Computed values

DFT-PBEsol predicts that Fe2SiGe [P21] has a net magnetic moment of 0.45 μB/atom. As measured, FeSi0.5Ge0.5 (alloy, P213) has a saturation moment per atom of 0.1 μB (polycrystal, spontaneous moment).
PBEsol+SOC predicts that the (100) surface of Pt8Ni [I4/mmm] (4.1 Å film) (remark: doubtful) has a net magnetic moment of 0.16 μB/atom.
DFT-PBEsol predicts that a (100)-oriented surface of CdVO₃ [Pnma] (14.3 Å film) has a net magnetic moment of 0.20 μB/atom.
hybrid DFT (HSE06) gives the (101) surface of Sc3RhCo2 [P4/mmm] (11.8 Å film) a net magnetic moment of 0.17 μB/atom.